Simulation summary

r2SCAN run on InAl₂NAs₂, (11-20) film, ~8 Å thick, indexed on the ordered crystal's axes, outermost As replaced by P finished: ionization energy = 5.56 eV
HSE06 run on (010) lithium aluminum selenide surface (Pna2₁), film thickness 12.4 Å finished: ionization energy = 6.85 eV
HSEsol run on TaMoReS₆, sheet finished: ionization energy = 6.06 eV
rVV10 run on Sb₄S₂SeTe₃ (Cm), sheet, 2-layer (remark: doubtful) finished: ionization energy = 6.06 eV